{"formula": "hexagonal CaC6", "sg": "No. 194", "case": "neutral missing Ca atom (v_Ca), 42 atoms per supercell", "xc": "SCAN+rVV10", "electronic DOS in a window of about ±0.4 eV centered on the Fermi energy [states/eV per atom]": 0.198}
{"formula": "monoclinic W3VS7Se", "sg": "No. 6", "case": "neutral missing S atom (Va_S) (site 4 of 7), 24 atoms per supercell", "xc": "HSE06+D3(BJ)", "electronic DOS in a window of about ±0.4 eV centered on the Fermi energy [states/eV per atom]": 0.214}
{"formula": "tetragonal La2Pt3InSi4", "sg": "No. 115", "case": "neutral Pt-on-Si antisite defect (Pt_Si) (site 2 of 3), 30 atoms per supercell", "xc": "SOGGA", "electronic DOS in a window of about ±0.4 eV centered on the Fermi energy [states/eV per atom]": 0.349}
{"formula": "hexagonal Mg3PtGa3Ge2", "sg": "No. 189", "xc": "DFT (PBEsol)", "electronic DOS in a window of about ±0.4 eV centered on the Fermi energy [states/eV per atom]": 0.216}